Calculated properties

Calculations on Si₃Ge₃N₈ (space group Pm, monoclinic) with SevenNet-l3i5 (machine-learned potential) yield an E_mix (ref. Si₃N₄ and Ge₃N₄, both P63/m) of 22.02 meV per atom.
With DFT-PBEsol, we obtain for Si₅GeN₈ (space group Pm, monoclinic) an E_mix (ref. Si₃N₄ and Ge₃N₄, both P63/m) of 9.629 meV per atom.